Computed values

V2MoTe6 [P-6m2]; r2SCAN+rVV10; mass density 6.611 g/cm^3; nearest-neighbor distance averaged over all atoms 2.714 angstrom; a-axis lattice constant 3.586 angstrom; c 21.73 angstrom; mean V-site bond distance (CN = 6) 2.706 angstrom
Ti3Co3RhAl [C2221]; DFT (r2SCAN); mass density 6.991 g/cm^3; nearest-neighbor distance averaged over all atoms 2.547 angstrom; a-axis lattice constant 5.993 angstrom; cell parameter along the b axis 11.94 angstrom; c 5.978 angstrom; mean Rh-site bond distance (CN = 8) 2.605 angstrom
Ca2MgPd4Al3 [P-4m2]; DFT (r2SCAN); mass density 5.239 g/cm^3; nearest-neighbor distance averaged over all atoms 2.659 angstrom; a-axis lattice constant 4.365 angstrom; c 10.16 angstrom; mean first-shell distance at the Pd site 2.537 angstrom
Li₂PbSnO₄ [P-6m2]; DFT (r2SCAN); mass density 5.819 g/cm^3; nearest-neighbor distance averaged over all atoms 2.114 angstrom; a-axis lattice constant 3.877 angstrom; c 8.853 angstrom; mean Li-site bond distance (CN = 5) 2.235 angstrom
LaInHgS₃ [Cmcm]; DFT (PBEsol); mass density 5.633 g/cm^3; nearest-neighbor distance averaged over all atoms 2.572 angstrom; a-axis lattice constant 4.230 angstrom; cell parameter along the b axis 14.52 angstrom; c 10.57 angstrom; mean first-shell distance at the S site 2.915 angstrom
LuAg₇O₁₂ [Im-3]; DFT (r2SCAN); mass density 7.852 g/cm^3; nearest-neighbor distance averaged over all atoms 2.085 angstrom; a-axis lattice constant 7.800 angstrom; mean Lu-site bond distance (CN = 12) 2.631 angstrom
BeTe [P-3m1]; HSE06+D3; mass density 4.850 g/cm^3; nearest-neighbor distance averaged over all atoms 2.437 angstrom; a-axis lattice constant 3.918 angstrom; c 7.035 angstrom; mean Te-site bond distance (CN = 4) 2.453 angstrom; vs experiment: BeTe (zincblende, F-43m): density 5.09 g/cm³ (calculated (X-ray) density)
Mg3Al2O6 [R3m]; hybrid DFT (HSE06); mass density 3.231 g/cm^3; nearest-neighbor distance averaged over all atoms 1.915 angstrom; a-axis lattice constant 3.135 angstrom; c 40.37 angstrom; mean first-shell distance at the Al site 1.942 angstrom
MnCd₂Bi₃S₆ [C2/m]; DFT (PBEsol) (remark: not the ground state); mass density 6.446 g/cm^3; nearest-neighbor distance averaged over all atoms 2.466 angstrom; a-axis lattice constant 6.286 angstrom; cell parameter along the b axis 11.07 angstrom; c 8.456 angstrom; conventional-cell β 105.8 degrees
TiSSe [Cc]; DFT (r2SCAN); mass density 3.194 g/cm^3; nearest-neighbor distance averaged over all atoms 2.313 angstrom
Co2BiCu2In [P3m1]; DFT (PBEsol); mass density 10.38 g/cm^3; nearest-neighbor distance averaged over all atoms 2.528 angstrom; a-axis lattice constant 4.120 angstrom; c 6.191 angstrom; mean Bi-site bond distance (CN = 14) 3.029 angstrom
SrCd4O5 [C2/m]; DFT (PBEsol); mass density 7.475 g/cm^3; nearest-neighbor distance averaged over all atoms 2.327 angstrom; a-axis lattice constant 11.16 angstrom; cell parameter along the b axis 3.407 angstrom; c 8.258 angstrom; conventional-cell β 119.1 degrees
Cd5CrNi2O8 [P4/mmm]; DFT (r2SCAN); mass density 7.433 g/cm^3; nearest-neighbor distance averaged over all atoms 2.145 angstrom; a-axis lattice constant 4.422 angstrom; c 9.817 angstrom; mean Cd-site bond distance (CN = 6) 2.342 angstrom
TiMoCo4Ag2 [P-4m2]; DFT (PBEsol); mass density 9.713 g/cm^3; nearest-neighbor distance averaged over all atoms 2.554 angstrom; a-axis lattice constant 3.608 angstrom; c 7.817 angstrom; mean Mo-site bond distance (CN = 12) 2.602 angstrom
AlFe₂Si [Fm-3m]; DFT (PBEsol); mass density 6.473 g/cm^3; nearest-neighbor distance averaged over all atoms 2.404 angstrom; a-axis lattice constant 5.552 angstrom; mean Al-site bond distance (CN = 8) 2.404 angstrom
LaFeIrSi₂ [C2]; DFT (r2SCAN); mass density 8.656 g/cm^3; nearest-neighbor distance averaged over all atoms 2.470 angstrom; a-axis lattice constant 5.792 angstrom; cell parameter along the b axis 17.40 angstrom; c 5.831 angstrom; conventional-cell β 119.8 degrees